- clean Cu(111), reaction Ru(chd)(CO)3 → Ru(CO)3* + chd* (Ru(chd)(CO)3 = tricarbonyl(1,3-cyclohexadiene)ruthenium) at a full inhibitor layer of aniline (bound by aniline → C6H6N* + ½ H2; 5.4 per nm²), supercell area 1.48 nm², p_gas = 10 Pa: transition-state theory on optB88-vdW//r2SCAN+rVV10 (remark: not checked against measurements; a surface atom is drawn up, over an unknown barrier; from a constrained structure, not a true saddle; the final products' energy is unknown; with estimated vibrations) log₁₀ of the net reaction rate per surface site (s⁻¹) at 150 °C, side reactions ignored -30.2, log₁₀ of the net reaction rate per surface site (s⁻¹) at 250 °C, side reactions ignored -24.5, log₁₀ of the net reaction rate per surface site (s⁻¹) at 350 °C, side reactions ignored -20.5
- clean TiN(100) surface, Mo(CO)6 adsorbed on a full inhibitor layer of bis(dimethylamino)dimethylsilane (bound by SiMe2(NMe2)2 → SiC4H12N* + C2H6N*; 1.1 per nm²), in-plane cell area 1.78 nm²: r2SCAN+rVV10 (remark: not checked against measurements) E_ads of the molecule (negative = bound) -0.76 eV
- amorphous HfO2 with 6.7 OH per nm², reaction [C7H17NO2Si]H* + Hf(NMe2)4 → [C7H17NO2Si]Hf(NMe2)3* + HNMe2 (Hf(NMe2)4 = tetrakis(dimethylamido)hafnium) at a full inhibitor layer of (3-aminopropyl)triethoxysilane (bound by APTES + H* → SiC7H18NO2* + C2H6O; 1.7 per nm²), 1.19 nm² cell, gas at 10 Pa: transition-state theory on optB88-vdW//r2SCAN+rVV10 (remark: not checked against measurements; one patch of a glass that a learned potential made; with estimated vibrations) activation energy of the reaction from the adsorbed state, from the local Arrhenius slope at 250 °C 0.68 eV, base-10 logarithm of the unimolecular rate constant from the adsorbed state in s⁻¹ at 250 °C 5.5, log10 of the reaction probability at 250 °C -3.8
- bare W(110), reaction C4H9S* + NH3 → BuSH + NH2* at a full inhibitor layer of butanethiol (bound by BuSH → C4H9S* + ½ H2; 6.1 per nm²), 1.48 nm² cell: r2SCAN+rVV10 d_TS(H–S) of the bond formed in the reaction 1.52 Å, d_TS(N–H) of the bond cleaved in the reaction 1.42 Å, S-W interatomic distance at the TS geometry (min. of 3 bonds broken in the reaction) 2.53 Å, longest sulfur–tungsten distance in the transition state among the 3 such bonds broken in the reaction 3.62 Å, lower bound for the imaginary normal-mode frequency of the first-order saddle point 847 1/cm, ZPE(TS) − ZPE(separated reactants) -0.05 eV
- (0001)-oriented wurtzite ZnO with a hydroxyl-terminated surface carrying 5.6 bridged OH groups/nm², reaction HfCl4 → HfCl3* + Cl* at a full inhibitor layer of (dimethylamino)trimethylsilane (bound by SiMe3(NMe2) + H* → SiC3H9* + C2H7N; 2.8 per nm²), less one molecule per cell,, supercell area 1.44 nm², p_gas = 10 Pa: transition-state theory on rev-vdW-DF2//r2SCAN+rVV10 (remark: not checked against measurements; the polar slab has an unscreened field; with estimated vibrations) base-10 logarithm of the unimolecular rate constant from the adsorbed state in s⁻¹ at 250 °C 7.6
- clean Ru(0001), tricarbonyl(trimethylenemethane)ruthenium adsorbed on a full inhibitor layer of benzenethiol (bound by PhSH → C6H5S* + ½ H2; 1.9 per nm²), supercell area 1.57 nm², p_gas = 10 Pa: transition-state theory on optB88-vdW//r2SCAN+rVV10 (remark: not checked against measurements; with estimated vibrations) common logarithm of the fraction of sites occupied by the intact molecule at equilibrium at 250 °C, disregarding reactions -7.8
- bare Mo(110), reaction MoO2Cl2 → MoO2Cl2* (between the inhibitors) at a full inhibitor layer of 1-octanethiol (bound by OctSH → C8H17S* + ½ H2; 5.9 per nm²), less one molecule per cell,, 1.54 nm² cell, gas at 10 Pa: transition-state theory on rev-vdW-DF2//r2SCAN+rVV10 (remark: not checked against measurements; from a constrained structure, not a true saddle; the reference layer relaxed to a lower form; the top may be a constrained point on the way into the layer; with estimated vibrations) activation energy of the reaction from the adsorbed state, from the local Arrhenius slope at 400 °C 0.56 eV, base-10 logarithm of the unimolecular rate constant from the adsorbed state in s⁻¹ at 400 °C 8.0, log10 of the backward rate constant (s⁻¹) at 400 °C -6.6, log10 of the reaction probability at 400 °C -5.0
- disordered RuO2 layer on Ru(0001), with 3.8 OH per nm² (a model of ruthenium's native oxide), reaction O-H* + Hf(NEtMe)4 → O-Hf(NEtMe)3* + HNEtMe (Hf(NEtMe)4 = tetrakis(ethylmethylamido)hafnium), 1.57 nm² cell, gas at 10 Pa: transition-state theory on r2SCAN+rVV10 (remark: not checked against measurements; a lower, reacted state exists; assumes that the by-product leaves before the product settles; its electronic state is in doubt; one patch of a glass that a learned potential made; with estimated vibrations) E_A (Arrhenius) for volatile product desorption at 250 °C 1.52 eV, log10 A (s⁻¹) for desorption of the gaseous product at 250 °C 15.0, log10 of the rate coefficient for desorption of the gaseous product in s⁻¹ at 250 °C 0.4
- clean Co(0001), reaction [C4H9O3P]H* + MoO2Cl2 → [C4H9O3P]MoOCl2(OH)* at a full inhibitor layer of butylphosphonic acid (bound by BuPO3H2 → PC4H10O3* + ½ H2; 5.4 per nm²), in-plane cell area 1.47 nm²: r2SCAN+rVV10 (remark: not checked against measurements; a higher saddle may lie on the way; an unconfirmed saddle) TS energy relative to separated reactants 1.37 eV, activation barrier from the adsorbed state 1.78 eV
- amorphous Si3N4 surface with 4.3 NH2 nm⁻² and 4.3 NH nm⁻², reaction N-H* + Rh(acac)3 → N-Rh(acac)2* + Hacac (Rh(acac)3 = tris(acetylacetonato)rhodium), supercell area 2.33 nm², p_gas = 10 Pa: transition-state theory on ωB97M-V//r2SCAN+rVV10 (remark: not checked against measurements; its edge-sharing tetrahedra may be unusually reactive; one patch of a glass that a learned potential made; the slab has a lower form) E_A (Arrhenius) for volatile product desorption at 250 °C 1.32 eV, log10 of the rate coefficient for desorption of the gaseous product in s⁻¹ at 250 °C 6.6
- amorphous WO3 slab with a surface OH density of 4.1 per nm², modeling the native oxide on tungsten, reaction Mo(PhEt)2 → Mo(PhEt)* + PhEt (Mo(PhEt)2 = bis(ethylbenzene)molybdenum), supercell area 1.46 nm², p_gas = 10 Pa: transition-state theory on rev-vdW-DF2//r2SCAN+rVV10 (remark: this method missed its lab check on sticking probabilities; a lower path may exist; an electron probably moves on adsorption; an upper limit; from a constrained structure, not a true saddle; its electronic state is in doubt; one patch of a glass that a learned potential made; the adsorbed molecule is an ion; with estimated vibrations) log₁₀ of the net reaction rate per surface site (s⁻¹) at 150 °C, side reactions ignored -1.7, log₁₀ of the net reaction rate per surface site (s⁻¹) at 250 °C, side reactions ignored -0.7, log₁₀ of the net reaction rate per surface site (s⁻¹) at 350 °C, side reactions ignored -1.1, log₁₀ of the net reaction rate per surface site (s⁻¹) at 450 °C, side reactions ignored -1.4
- OH-terminated amorphous SiO2 (4.1 OH nm⁻²), reaction C7H5O2* + H* → PhCOOH at a full inhibitor layer of benzoic acid (bound by PhCOOH + OH* → C7H5O2* + H2O; 3.4 per nm²), in-plane cell area 1.45 nm²: r2SCAN+rVV10 (remark: this method missed its lab check on layers' densities and losses; an unconfirmed saddle; one patch of a glass that a learned potential made; the slab has a lower form) reaction barrier 0.90 eV, largest E_a from a path minimum 0.98 eV
- amorphous Si2N2O slab bearing NH2 (1.7 nm⁻²), OH (3.4 nm⁻²) and NH (3.4 nm⁻²), reaction O-H* + Ru(dmbd)(CO)3 → O-Ru(CO)3(dmbd·H)* (Ru(dmbd)(CO)3 = tricarbonyl(2,3-dimethylbutadiene)ruthenium), supercell area 1.18 nm², p_gas = 10 Pa: transition-state theory on r2SCAN+rVV10 (remark: this method missed its lab check on sticking probabilities; its edge-sharing tetrahedra may be unusually reactive; one patch of a glass that a learned potential made; the product can fall back, so it assumes a further step that takes 1 s; the slab has a lower form; with estimated vibrations) log₁₀ of the net reaction rate per surface site (s⁻¹) at 150 °C, side reactions ignored -18.5, log₁₀ of the net reaction rate per surface site (s⁻¹) at 250 °C, side reactions ignored -15.3, log₁₀ of the net reaction rate per surface site (s⁻¹) at 350 °C, side reactions ignored -13.1, log₁₀ of the net reaction rate per surface site (s⁻¹) at 450 °C, side reactions ignored -12.4